Calculated properties

In₂FeAlO₆ (space group C2/m) | SevenNet-0 (machine-learned potential) | average volume per atom: 11.5 Å3/atom
beta-InSe (space group P63/mmc) | PBE+D3(BJ) | arithmetic mean of the Voigt and Reuss shear moduli: 13.81 GPa | Hill Young's modulus E_H: 35.29 GPa | c11: 61.84 GPa | c12: 20.68 GPa | c13: 11.86 GPa
L10 AuAg, biaxially strained by -0.5% in the (100) plane | SevenNet-l3i5 (machine-learned potential) (remark: without LO-TO splitting) | maximum zone-center phonon frequency (no LO-TO splitting): 151 cm-1
LiCuAl₂ (space group Fm3̄m) | WC | average volume per atom: 13.6 Å3/atom
AlBN₂ (space group Pmmn), external pressure of 2 GPa | PBE0@PBE | calculated lowest direct bandgap: 5.763 eV
YCd₄SbO₄ (space group P4/mmm) | GGA-PBE | arithmetic mean of the Voigt and Reuss shear moduli: 25.92 GPa | Hill Young's modulus E_H: 69.73 GPa | c11: 111.8 GPa | c12: 82.08 GPa | c13: 47.77 GPa | c33: 104.2 GPa
K3Cl2I (space group P-6m2) | GW (G0W0 from PBE) | calculated lowest direct bandgap: 5.662 eV
Ni3ZnO4 (space group Pm-3n) | LDA | DOS near E_F (about ±0.4 eV): 0.392 states/eV per atom